Calculated properties

Formula	Space group	Functional	Electron effective mass [m_e]
SrVO₅P	#15	r2SCAN+U	4.10
Mn₃CdBr₈	#166	r2SCAN+U+rVV10	0.46
Fe(SeO4)Cl	P4/nmm	r2SCAN+U	12.00
BiK	#14	r2SCAN+rVV10	0.67
Pr₅C₂Br₈	#2	r2SCAN+rVV10	2.50
USrRbBr₆	#163	r2SCAN+U	18.00
SnW₃P₆O₂₄	#1	r2SCAN+U	13.00
Mn6TiO12	P-1	r2SCAN+U	2.10
GaYCl₄	#15	r2SCAN+rVV10	1.50
ScMg₂PN₄	#31	DFT (r2SCAN)	1.50
Ba₂H₃Cl	#164	DFT (r2SCAN)	0.57
TiCoTlS₃	#11	DFT (r2SCAN)	1.90